Simulation summary

F-terminated bixbyite In2O3(111) (3.4 F nm⁻²), top In atom (originally bonded to 3 O and 3 F) carrying 1 CH3 (the surface has 1 F fewer), cell area 1.78 nm² by r²SCAN+rVV10 (remark: a state may be metastable) => Bader charge of the In atom 1.79 e, total Bader charge of the ligands -0.40 e, outward displacement of the In atom 0.19 Å, length of the In atom's shortest bond to the surface 2.12 Å, number of the In atom's remaining bonds to the surface 5